Relaxed structures from a DFT study of Ru on Si's site at the 30° Shockley partial in Si (Fd-3m)

They can include metastable forms and reference structures, such as a clean host or a free molecule. Learned potentials proposed many of the starting structures, and made any amorphous part.

The defect in the dipole's cell (RuSi575, charge -2), relaxed in r2SCAN:
576
Lattice="20.5541 -18.8822 0.9265 19.5229 18.8822 -0.7957 0 0 15.3992" pbc="T T T"
Si 11.986 6.651 -0.264
Si 11.992 9.029 -0.304
Si 27.568 9.822 -0.27
Si 25.384 6.668 -0.185
Si 25.362 9.017 -0.188
Si 14.232 9.811 -0.191
Si 14.257 12.179 -0.167
Si 21.021 2.738 -0.054
Si 16.551 3.531 -0.086
Si 23.229 3.528 -0.084
Si 16.499 5.887 -0.148
Si 23.173 5.88 -0.131
Si 18.725 6.667 -0.124
Si 18.706 9.024 -0.134
Si 20.93 9.807 -0.134
Si 20.938 12.164 -0.101
Si 23.158 12.95 -0.131
Si 16.499 12.953 -0.105
Si 23.192 15.306 -0.063
Si 16.558 15.313 -0.029
Si 18.799 16.105 -0.009
Si 12.379 -0.412 0.14
Si 14.551 0.387 0.066
Si 12.423 -2.78 0.264
Si 28.116 -6.632 0.398
Si 10.289 -6.037 0.433
Si 10.284 -3.728 0.436
Si 30.414 -3.56 0.475
Si 8.049 -6.729 0.553
Si 30.375 -5.894 0.592
Si 5.876 -2.772 0.671
Si 5.949 -0.391 0.85
Si 32.623 -2.774 0.902
Si 3.785 0.411 0.942
Si 39.544 -0.407 1.07
Si 37.349 0.392 1.121
Si 4.061 2.767 1.163
Si 6.33 3.534 1.244
Si 32.818 -0.412 1.289
Si 6.377 5.899 1.32
Si 33.109 3.599 1.428
Si 33.131 5.938 1.474
Si 8.625 6.653 1.523
Si 30.902 2.855 1.632
Si 28.7 6.708 1.596
Si 28.688 9.047 1.625
Si 10.894 9.8 1.622
Si 9.184 -0.624 1.717
Si 10.948 2.695 1.682
Si 13.136 5.878 1.688
Si 26.507 5.879 1.721
Si 15.356 9.029 1.746
Si 24.254 9.799 1.746
Si 24.353 2.739 1.839
Si 13.174 3.515 1.764
Si 26.557 3.522 1.753
Si 19.842 5.88 1.809
Si 15.367 6.667 1.763
Si 22.06 6.663 1.795
Si 22.037 9.017 1.787
Si 17.589 9.809 1.789
Si 24.253 12.149 1.775
Si 17.606 12.169 1.822
Si 19.836 12.954 1.834
Si 28.834 -0.428 1.883
Si 24.479 0.385 1.917
Si 17.68 2.743 1.861
Si 19.898 3.525 1.861
Si 19.887 15.312 1.909
Si 22.112 16.109 1.887
Si 15.597 -0.402 2.039
Si 22.275 -0.402 1.966
Si 11.244 0.368 2.037
Si 17.803 0.389 1.998
Si 17.957 -16.12 2.094
Si 20.183 -15.32 2.078
Si 20.239 -12.962 2.149
Si 20.194 -3.533 2.104
Si 15.727 -2.756 2.125
Si 22.416 -2.755 2.097
Si 15.819 -12.162 2.201
Si 22.469 -12.174 2.167
Si 15.824 -9.812 2.227
Si 22.493 -9.813 2.195
Si 18.041 -9.026 2.19
Si 24.726 -9.03 2.242
Si 18.024 -6.672 2.176
Si 24.724 -6.667 2.215
Si 13.572 -5.908 2.24
Si 20.242 -5.888 2.164
Si 13.529 -3.554 2.19
Si 26.931 -3.515 2.19
Si 30.881 0.591 2.236
Si 11.388 -9.07 2.344
Si 26.956 -5.878 2.294
Si 9.169 -2.885 2.327
Si 29.178 -2.749 2.284
Si 29.204 -9.847 2.408
Si 11.377 -6.731 2.368
Si 31.479 -6.72 2.521
Si 6.942 -5.957 2.498
Si 6.96 -3.618 2.546
Si 33.714 -5.92 2.692
Si 7.254 0.367 2.698
Si 33.788 -3.554 2.785
Si 36.039 -2.783 2.85
Si 2.713 -0.404 2.861
Si 0.521 0.399 2.914
Si 36.287 -0.423 3.047
Si 34.118 0.372 3.127
Si 7.475 2.708 3.152
Si 34.195 2.754 3.304
Si 32.026 6.71 3.418
Si 9.746 3.434 3.539
Si 29.79 3.703 3.523
Si 9.752 5.826 3.483
Si 29.786 6.013 3.532
Si 11.995 6.63 3.599
Si 12.002 9.001 3.566
Si 27.582 9.807 3.578
Si 14.316 2.735 3.73
Si 27.653 2.747 3.685
Si 16.493 5.883 3.704
Si 23.183 5.88 3.715
Si 18.72 6.666 3.727
Si 25.396 6.668 3.655
Si 18.705 9.024 3.716
Si 25.369 9.019 3.657
Si 14.236 9.805 3.668
Si 20.929 9.809 3.715
Si 14.262 12.174 3.699
Si 20.944 12.167 3.747
Si 23.166 12.955 3.716
Si 27.707 0.374 3.785
Si 21.028 2.74 3.792
Si 16.542 3.525 3.765
Si 23.237 3.527 3.76
Si 16.502 12.95 3.758
Si 16.566 15.31 3.846
Si 23.214 15.312 3.783
Si 18.956 -0.397 3.913
Si 25.527 -0.404 3.889
Si 14.437 0.384 3.946
Si 21.16 0.386 3.886
Si 18.798 16.105 3.857
Si 21.271 -16.114 3.997
Si 16.878 -15.319 4.044
Si 23.514 -15.318 4.022
Si 16.854 -3.541 4.047
Si 19.063 -2.752 4.017
Si 12.224 -0.429 4.046
Si 16.916 -12.962 4.109
Si 23.576 -12.958 4.096
Si 19.135 -12.172 4.084
Si 19.149 -9.815 4.112
Si 21.373 -9.03 4.116
Si 21.359 -6.673 4.1
Si 16.907 -5.893 4.102
Si 23.586 -5.894 4.125
Si 23.539 -3.537 4.052
Si 12.415 -2.776 4.121
Si 25.765 -2.751 4.079
Si 25.818 -12.181 4.162
Si 12.509 -9.84 4.24
Si 25.848 -9.813 4.183
Si 14.714 -9.032 4.161
Si 14.696 -6.682 4.153
Si 28.089 -9.032 4.305
Si 28.099 -6.651 4.253
Si 10.246 -5.917 4.29
Si 10.225 -3.556 4.299
Si 30.346 -3.451 4.306
Si 8.046 -6.728 4.404
Si 30.343 -5.843 4.371
Si 5.917 -2.79 4.515
Si 6.129 -0.428 4.638
Si 32.635 -2.747 4.682
Si 3.921 0.394 4.747
Si 30.926 0.597 4.695
Si 32.981 -0.411 5.027
Si 39.491 -0.407 4.963
Si 37.298 0.394 5.028
Si 4.08 2.759 5.004
Si 6.344 3.524 5.079
Si 33.128 3.604 5.248
Si 6.385 5.893 5.163
Si 33.138 5.942 5.319
Si 30.928 2.851 5.356
Si 8.631 6.652 5.369
Si 10.878 9.845 5.448
Si 10.921 2.68 5.548
Si 28.697 6.717 5.494
Si 28.688 9.054 5.498
Si 13.161 3.493 5.625
Si 26.545 3.539 5.61
Si 13.13 5.858 5.551
Si 26.499 5.893 5.577
Si 15.362 6.657 5.617
Si 22.061 6.665 5.638
Si 15.357 9.021 5.601
Si 22.036 9.018 5.634
Si 17.59 9.804 5.642
Si 24.251 9.802 5.589
Si 24.249 12.149 5.626
Si 28.975 -0.37 5.661
Si 17.683 2.744 5.705
Si 24.345 2.742 5.694
Si 19.899 3.527 5.705
Si 19.844 5.881 5.655
Si 17.612 12.164 5.676
Si 19.842 12.952 5.685
Si 22.125 16.109 5.732
Si 15.63 -0.403 5.843
Si 22.249 -0.402 5.841
Si 17.824 0.391 5.817
Si 24.447 0.387 5.811
Si 19.899 15.31 5.76
Si 20.179 -15.318 5.937
Si 17.951 -16.118 5.956
Si 20.236 -12.959 6.003
Si 15.824 -12.158 6.047
Si 22.465 -12.17 6.021
Si 22.491 -9.809 6.047
Si 18.04 -9.026 6.042
Si 18.019 -6.673 6.031
Si 20.236 -5.89 6.019
Si 13.535 -3.558 6.038
Si 20.18 -3.535 5.957
Si 15.732 -2.757 5.964
Si 22.396 -2.755 5.956
Si 11.088 0.348 5.988
Si 15.825 -9.809 6.077
Si 24.725 -9.027 6.097
Si 24.722 -6.662 6.07
Si 13.578 -5.911 6.083
Si 26.921 -3.503 6.055
Si 11.389 -9.071 6.169
Si 11.381 -6.734 6.169
Si 26.958 -5.872 6.15
Si 29.163 -2.695 6.153
Si 29.202 -9.846 6.26
Si 31.441 -6.652 6.346
Si 9.144 -2.874 6.306
Si 6.937 -5.959 6.352
Si 6.944 -3.622 6.425
Si 33.691 -5.9 6.539
Si 33.725 -3.531 6.633
Si 35.991 -2.77 6.695
Si 2.776 -0.403 6.661
Si 0.582 0.399 6.728
Si 7.089 0.396 6.653
Si 36.148 -0.403 6.938
Si 9.139 -0.621 6.962
Si 33.938 0.414 7.042
Si 7.446 2.728 7.024
Si 34.153 2.777 7.163
Si 9.745 5.835 7.338
Si 32.029 6.712 7.266
Si 9.731 3.446 7.396
Si 29.849 3.541 7.362
Si 29.829 5.901 7.374
Si 11.984 6.655 7.44
Si 11.987 9.038 7.404
Si 27.568 9.824 7.428
Si 27.655 2.765 7.531
Si 25.377 6.683 7.499
Si 25.359 9.028 7.502
Si 14.23 9.814 7.511
Si 14.249 12.183 7.544
Si 27.847 0.418 7.6
Si 14.333 2.729 7.579
Si 21.016 2.74 7.642
Si 16.552 3.529 7.614
Si 23.223 3.532 7.61
Si 16.501 5.886 7.554
Si 23.17 5.885 7.564
Si 18.727 6.666 7.577
Si 18.708 9.023 7.568
Si 20.932 9.806 7.567
Si 20.941 12.163 7.601
Si 23.16 12.949 7.57
Si 16.494 12.955 7.599
Si 23.197 15.306 7.64
Si 25.632 -0.393 7.713
Si 21.113 0.386 7.744
Si 16.546 15.315 7.683
Si 18.793 16.106 7.695
Si 21.286 -16.114 7.842
Si 12.379 -0.412 7.84
Si 18.911 -0.399 7.771
Si 14.552 0.383 7.768
Si 16.856 -15.321 7.899
Si 23.527 -15.32 7.864
Si 23.582 -12.959 7.941
Si 19.13 -12.173 7.936
Si 16.842 -3.538 7.899
Si 23.534 -3.528 7.902
Si 19.049 -2.751 7.87
Si 25.759 -2.744 7.942
Si 16.908 -12.962 7.961
Si 25.824 -12.185 8.008
Si 19.149 -9.815 7.963
Si 25.848 -9.815 8.034
Si 14.709 -9.035 8.013
Si 21.373 -9.028 7.969
Si 14.686 -6.685 8.006
Si 21.362 -6.67 7.951
Si 16.897 -5.892 7.955
Si 23.588 -5.887 7.98
Si 12.424 -2.78 7.964
Si 12.495 -9.823 8.09
Si 28.089 -6.646 8.116
Si 10.29 -6.036 8.133
Si 10.286 -3.727 8.135
Si 28.087 -9.028 8.157
Si 30.325 -5.822 8.232
Si 30.31 -3.429 8.18
Si 8.05 -6.727 8.252
Si 5.88 -2.772 8.373
Si 32.588 -2.723 8.557
Si 5.95 -0.39 8.551
Si 3.786 0.412 8.644
Si 39.544 -0.407 8.773
Si 37.35 0.393 8.828
Si 4.062 2.768 8.865
Si 6.331 3.537 8.945
Si 32.816 -0.378 8.982
Si 6.377 5.903 9.023
Si 33.11 3.603 9.13
Si 33.132 5.942 9.175
Si 8.626 6.659 9.223
Si 30.9 2.869 9.335
Si 28.7 6.717 9.297
Si 28.689 9.054 9.324
Si 10.872 9.865 9.3
Si 9.185 -0.624 9.418
Si 10.949 2.695 9.382
Si 26.531 3.578 9.443
Si 13.136 5.88 9.387
Si 26.494 5.919 9.41
Si 15.355 9.032 9.447
Si 24.255 9.798 9.446
Si 24.343 2.75 9.532
Si 13.174 3.516 9.464
Si 19.844 5.879 9.509
Si 15.367 6.669 9.463
Si 22.061 6.663 9.494
Si 22.039 9.016 9.487
Si 17.589 9.81 9.489
Si 24.256 12.147 9.475
Si 17.604 12.171 9.524
Si 19.834 12.954 9.534
Si 28.811 -0.377 9.608
Si 24.463 0.396 9.615
Si 17.681 2.742 9.561
Si 19.899 3.525 9.561
Si 19.884 15.312 9.609
Si 22.111 16.108 9.587
Si 15.598 -0.404 9.74
Si 22.263 -0.398 9.657
Si 11.245 0.368 9.737
Si 17.803 0.389 9.698
Si 17.958 -16.119 9.797
Si 20.184 -15.319 9.78
Si 20.18 -3.532 9.803
Si 15.729 -2.757 9.826
Si 22.395 -2.751 9.808
Si 20.239 -12.961 9.851
Si 15.82 -12.159 9.902
Si 22.469 -12.173 9.869
Si 15.825 -9.81 9.927
Si 22.492 -9.812 9.898
Si 18.041 -9.025 9.891
Si 24.724 -9.027 9.948
Si 18.023 -6.672 9.878
Si 24.72 -6.663 9.925
Si 13.573 -5.907 9.941
Si 20.241 -5.887 9.869
Si 13.53 -3.554 9.89
Si 26.896 -3.499 9.916
Si 30.877 0.61 9.94
Si 11.389 -9.067 10.044
Si 26.949 -5.867 10.015
Si 9.171 -2.885 10.028
Si 29.122 -2.697 10.049
Si 29.201 -9.838 10.114
Si 11.378 -6.729 10.068
Si 31.428 -6.627 10.213
Si 6.944 -5.957 10.198
Si 6.963 -3.618 10.247
Si 33.686 -5.894 10.384
Si 7.255 0.368 10.399
Si 33.7 -3.53 10.492
Si 35.983 -2.776 10.541
Si 2.712 -0.404 10.562
Si 0.52 0.4 10.616
Si 36.273 -0.421 10.746
Si 34.103 0.372 10.843
Si 7.476 2.709 10.852
Si 34.189 2.754 11.007
Si 32.027 6.715 11.119
Si 9.747 3.438 11.238
Si 29.787 3.716 11.225
Si 9.752 5.83 11.182
Si 29.788 6.022 11.233
Si 11.99 9.034 11.246
Si 11.989 6.653 11.284
Si 27.583 9.807 11.28
Si 14.318 2.735 11.429
Si 27.626 2.824 11.36
Si 16.494 5.883 11.403
Si 23.183 5.881 11.416
Si 18.722 6.665 11.427
Si 25.394 6.672 11.362
Si 18.706 9.023 11.415
Si 25.369 9.021 11.36
Si 14.229 9.819 11.36
Si 20.93 9.808 11.415
Si 14.244 12.189 11.392
Si 20.944 12.166 11.446
Si 23.167 12.951 11.416
Si 27.652 0.486 11.454
Si 21.028 2.741 11.494
Si 16.545 3.525 11.465
Si 23.236 3.528 11.464
Si 16.489 12.956 11.451
Si 16.538 15.317 11.532
Si 23.215 15.31 11.482
Si 18.78 16.106 11.546
Si 18.958 -0.396 11.613
Si 25.512 -0.393 11.574
Si 14.439 0.384 11.647
Si 21.162 0.388 11.588
Si 21.272 -16.113 11.698
Si 16.873 -15.318 11.745
Si 23.514 -15.316 11.723
Si 23.539 -3.523 11.75
Si 19.062 -2.75 11.722
Si 12.226 -0.429 11.746
Si 16.916 -12.961 11.81
Si 23.577 -12.956 11.797
Si 19.135 -12.17 11.785
Si 19.152 -9.813 11.813
Si 21.375 -9.025 11.82
Si 21.367 -6.667 11.803
Si 16.908 -5.892 11.804
Si 23.592 -5.879 11.836
Si 16.855 -3.54 11.75
Si 12.417 -2.776 11.822
Si 25.76 -2.735 11.822
Si 25.818 -12.176 11.864
Si 12.511 -9.836 11.94
Si 25.85 -9.807 11.888
Si 14.715 -9.03 11.862
Si 14.697 -6.681 11.854
Si 28.086 -9.016 12.009
Si 28.1 -6.636 11.974
Si 10.246 -5.917 11.991
Si 10.227 -3.556 11.999
Si 8.047 -6.728 12.105
Si 30.315 -5.764 12.098
Si 30.17 -3.351 12.18
Si 5.918 -2.791 12.214
Si 6.129 -0.428 12.337
Si 32.543 -2.74 12.418
Si 3.921 0.394 12.447
Si 30.877 0.574 12.389
Si 32.944 -0.411 12.731
Si 39.484 -0.407 12.661
Si 37.289 0.393 12.727
Si 4.081 2.759 12.703
Si 6.344 3.525 12.778
Si 33.113 3.596 12.949
Si 6.386 5.895 12.862
Si 33.134 5.936 13.02
Si 30.914 2.829 13.05
Si 8.632 6.657 13.068
Si 10.879 9.855 13.142
Si 28.861 -0.46 13.211
Si 10.921 2.682 13.247
Si 13.126 5.869 13.239
Si 28.697 6.715 13.198
Si 28.689 9.052 13.2
Si 13.159 3.501 13.317
Si 26.545 3.539 13.325
Si 26.5 5.891 13.287
Si 15.361 6.661 13.312
Si 22.063 6.663 13.341
Si 15.353 9.025 13.293
Si 22.037 9.016 13.335
Si 17.588 9.806 13.337
Si 24.253 9.797 13.296
Si 24.25 12.145 13.329
Si 17.685 2.744 13.406
Si 24.346 2.741 13.397
Si 19.902 3.526 13.409
Si 19.845 5.881 13.356
Si 17.608 12.166 13.367
Si 19.839 12.952 13.38
Si 19.892 15.311 13.449
Si 22.12 16.108 13.426
Si 15.633 -0.402 13.544
Si 22.254 -0.401 13.543
Si 17.829 0.391 13.519
Si 24.45 0.388 13.513
Si 20.177 -15.315 13.636
Si 17.948 -16.118 13.655
Si 20.239 -12.956 13.703
Si 15.82 -12.161 13.747
Si 22.469 -12.16 13.72
Si 22.505 -9.797 13.747
Si 18.04 -9.026 13.742
Si 18.021 -6.672 13.731
Si 20.238 -5.888 13.72
Si 13.537 -3.557 13.739
Si 20.187 -3.533 13.66
Si 27.135 -3.355 13.711
Si 15.734 -2.756 13.667
Si 22.404 -2.754 13.661
Si 11.088 0.349 13.687
Si 15.824 -9.811 13.777
Si 24.739 -8.997 13.797
Si 24.769 -6.624 13.77
Si 13.578 -5.91 13.783
Si 11.389 -9.071 13.87
Si 11.381 -6.734 13.87
Si 27 -5.762 13.851
Si 29.205 -9.841 13.957
Si 31.435 -6.647 14.044
Si 9.144 -2.874 14.005
Si 6.937 -5.96 14.053
Si 6.943 -3.623 14.125
Ru 29.244 -2.532 14.05
Si 33.683 -5.893 14.237
Si 33.715 -3.524 14.329
Si 35.98 -2.772 14.392
Si 2.774 -0.403 14.358
Si 0.58 0.399 14.424
Si 7.089 0.396 14.352
Si 36.135 -0.405 14.636
Si 9.139 -0.621 14.66
Si 33.919 0.405 14.741
Si 7.446 2.727 14.722
Si 34.146 2.769 14.861
Si 9.745 5.834 15.035
Si 32.025 6.707 14.966
Si 9.731 3.445 15.094
Si 29.844 3.523 15.057
Si 29.828 5.887 15.075
Si 27.856 0.344 15.246
Si 27.667 2.708 15.228
Si 14.331 2.735 15.275
Si 25.633 -0.402 15.418
Si 21.122 0.384 15.449
Si 21.286 -16.114 15.539
Si 18.917 -0.399 15.475
Si 16.849 -15.324 15.597
Si 23.526 -15.318 15.562
Si 23.584 -12.958 15.638
Si 19.129 -12.173 15.635
Si 21.371 -6.667 15.648
Si 16.846 -3.538 15.601
Si 23.574 -3.524 15.593
Si 19.055 -2.752 15.573
Si 25.815 -2.752 15.589
Si 16.906 -12.965 15.66
Si 25.825 -12.182 15.706
Si 19.151 -9.815 15.662
Si 25.856 -9.811 15.729
Si 14.707 -9.037 15.712
Si 21.376 -9.025 15.667
Si 14.686 -6.686 15.706
Si 16.897 -5.893 15.654
Si 23.599 -5.881 15.67
Si 12.494 -9.828 15.79
Si 28.091 -9.015 15.851
